polar orthorhombic (Pca21) HfO₂ with Ba on 3.12% of the cation sites and compensating vacancies on 1.56% of the O sites, (001) film, +2% biaxial strain, Hf₃₁BaO₆₃ SQS cell, homogeneous polarization switching via Pbcm with O crossing the cation planes | r2SCAN+rVV10 | transition-state cell volume normalised by the number of cation sites 33.35 Å3 | calculated band gap Eg (at the transition state) 3.67 eV
monoclinic HfO2 (P21/c), B on O's site, on the 4e site with 3 Hf + 1 O neighbours at a mean 2.19 Å | DD-RSH-CAM (remark: an unsure finite-size correction) | (+5/+3) level relative to the valence band maximum 3.85 eV | (+5/+3) level's depth below the conduction band minimum 2.94 eV